Computed values

- TiWO$_{4}$ (Pmn2$_{1}$), +2% biaxial strain in the (001) plane: MS2 theoretical energy gap 0.0 eV
- titanium(II) chloride, 2D form: DFT-r2SCAN density of states N(E) averaged over approximately E$_{F}$ ± 0.2 eV 0.739 states/eV per atom, average in-plane Young's modulus of the sheet 45.12 N/m
- ordered Sn$_{0.125}$Si$_{0.375}$Ge$_{0.5}$ (Pmm2), +2% biaxial strain in the (001) plane: DFT (LDA) energy difference ΔE with respect to the unstrained lattice 7.078 meV per atom, average in-plane stress (tensile positive) 2.457 GPa
- SnNiAg$_{2}$ (Pm), +3.6% biaxial strain in the (001) plane, other dimensions held: DFT-PBE mean distance to the closest neighbouring atom 2.696 Å, shortest center-to-vertex distance in the Sn coordination polyhedron 2.586 Å, distance from Sn to its farthest first-shell neighbor 3.420 Å
- Ru2Ni (P-3m1): DFT-PBEsol lattice constant a 2.631 Å, cell parameter along the c axis 6.296 Å, volumetric mass density 11.48 g/cc, mean distance to the closest neighbouring atom 2.590 Å
- hafnium orthosilicate (Cmmm): B3LYP theoretical lowest direct bandgap 3.963 eV
- Sn$_{2}$CO$_{6}$ (C222), at 12 GPa: DFT-PBE lattice constant a 4.112 Å, b-axis length 8.947 Å, cell parameter along the c axis 6.547 Å, volumetric mass density 4.763 g/cc, mean distance to the closest neighbouring atom 1.622 Å, shortest center-to-vertex distance in the C coordination polyhedron 1.375 Å
- germanium monoselenide, 2D form, +1.5% biaxial strain in its plane: DFT-PBE energy difference ΔE with respect to the unstrained lattice 2.762 meV per atom, mean in-plane stress (σ$_{xx}$ + σ$_{yy}$)/2 (negative in compression) 0.657 N/m